DFT results

We ran LAK on r²SCAN geometries on a Zn atom (bonded to 4 O; 3.73 Å from the defect) at an O vacancy holding one H (charge +1; as H on metal; the missing O was bonded to 4 Zn; nearest metals Zn at 1.7 Å, Zn at 2.1 Å, Zn at 2.8 Å, Zn at 3.2 Å and Zn at 3.6 Å) in amorphous gallium-zinc oxide (1:5 Ga:Zn) (remark: such values missed their lab check; a learned potential made the glass; includes a lasting rearrangement of the glass) and found that its quadrupole coupling C_Q of ⁶⁷Zn is 21.7 MHz. When Ni in an interstitial position in 4H-silicon carbide (4H polytype, charge +1, spin 1/2, about Cs symmetry, nucleus: C with 4 Si at 1.85 to 2.00 Å and 1 Ni at 1.95 Å, 1.95 Å from the atom with the most spin, mean of 2 alike) is calculated with r²SCAN on HSE06 geometries (remark: in a test radical the isotropic part was over 25% off the all-electron value), the isotropic ¹³C hyperfine coupling a is 7.31 MHz and the axial ¹³C hyperfine coupling b (A∥ = a + 2b) is 7.15 MHz. We ran HSE06 hybrid DFT on interstitial Se inside the layer in free-standing monolayer WSe2 (2H) under 2% biaxial tension (remark: the same atoms are lower as another defect; not checked against measurements) and found that its binding energy of the free neutral atom to the sheet (positive if bound) is -2.67 eV. We ran r2SCAN meta-GGA on a Ga atom (neighbours O at 1.81, 1.83 and 1.89 Å; nearest metal Zn at 2.72 Å; 2.3 Å from the defect) with the most spin in its sphere at an O vacancy (charge +1; the missing O was bonded to 1 In, 1 Ga and 2 Zn; nearest metals Zn at 2.2 Å, Ga at 2.3 Å, In at 2.5 Å, Zn at 2.7 Å and Zn at 2.9 Å) in a-In–Ga–Zn–O with cation ratio In:Ga:Zn = 1:1:2 (remark: not checked against measurements; a learned potential made the glass; this method's Ga and In couplings were 30 to 70% too small in two measured radicals; the isotropic part lacks core polarization; this form is never the stable one in HSE06) and found that its isotropic ⁶⁹Ga hyperfine coupling is 1588 MHz, its principal ⁶⁹Ga hyperfine value (smallest in size) is 1524 MHz, its principal ⁶⁹Ga hyperfine value (middle in size) is 1525 MHz and its principal ⁶⁹Ga hyperfine value (largest in size) is 1715 MHz. When the reaction Si-N + NH3 → Si-NH2 + H-N of one molecule with one Si-N bond in Si$_{4}$O$_{5}$N$_{2}$ in the amorphous state (representative scissile bond of 1.71 Å, attacked Si center 4-fold coordinated by N, departing N 3-fold by Si, angled 113° and 129° from that bond) is calculated with PBE0-D3(BJ) on r²SCAN+rVV10 geometries (remark: barely checked against measurements; a learned potential made the glass; other bonds change too; probably about 0.2 eV too low, to judge by coupled cluster on molecules; includes the molecule's move from another atom, where it may react more easily; the attacked bond doesn't fully break), the activation barrier (from the molecule's lowest state beside the bond) is 1.28 eV. When an O atom (bonded to 4 In; to 5 In without the defect; 2.76 Å from the defect) at an O vacancy holding two H (charge +2; as one H on metal and a hydroxyl; the missing O was bonded to 4 In; nearest metals In at 2.1 Å, In at 2.2 Å, In at 2.3 Å, In at 2.6 Å and In at 3.6 Å) in amorphous indium-gallium oxide (2:1 In:Ga) is calculated with LAK on r²SCAN geometries (remark: such values missed their lab check; a learned potential made the glass), the quadrupole coupling C_Q of ¹⁷O is -2.14 MHz. When an O atom (bonded to 2 In and 1 Zn at 2.01 to 2.10 Å) in a-In–Ga–Zn–O with cation ratio In:Ga:Zn = 3:2:1 (pristine, quenched model 2) is calculated with LAK on r²SCAN geometries (remark: such values missed their lab check; a learned potential made the glass), the quadrupole coupling C_Q of ¹⁷O is 3.80 MHz. When a surface Si atom (bonded to 3 O, and to C of the adsorbate; 1.4 Å below the adsorbate-free surface's top heavy atom) beside reacted MgCp2 (split into C5H5Mg (on O) and C5H5 (on Si)) on amorphous SiO$_{2}$ after drying, with 1.4 free OH/nm² and exposed, strained Si centers (0.69 nm⁻² coverage) is calculated with r²SCAN+rVV10 (remark: one small patch, and a learned potential made the glass; the surface is metastable, as it has a lower form; other products may be lower), the shortest bond length Si-O is 1.62 Å, the longest bond length Si-O is 1.64 Å and the bond length Si-C (to the adsorbate) is 1.87 Å.